First-principles data

Q: What does DFT (LDA) give for HgMgSeTe (R3m) (remark: doubtful: the gap is so narrow that the bands may be inverted)?
A: The hole mass (harmonic mean over directions) is 0.086 m_e.

Q: What does DFT-PBE give for Hf2Mn3Al (P63/mmc)?
A: The energy of formation is -0.32 eV/atom.

When unstrained C (diamond, Fd-3m) is measured, the smallest direct gap is 7.2 eV (298 K).
Q: What does HSEsol give for lonsdaleite (C) (P63/mmc) (-4.5% biaxial strain in the (10-10) plane)?
A: The calculated smallest direct gap is 5.189 eV.

Q: What does DFT-PBE give for YGaN2 (R-3m)?
A: The density is 6.346 g/cm³, the mean distance to the nearest neighbour is 2.276 Å, the lattice constant a is 3.313 Å, the lattice constant c is 15.42 Å and the mean distance from the Y site to its 6 nearest neighbours is 2.366 Å.